{"compound": "Zr2Zn3Ga", "space_group": "R-3m", "system": "(11-20) surface", "method": "r2SCAN", "surface energy σ [J/m²]": 1.7}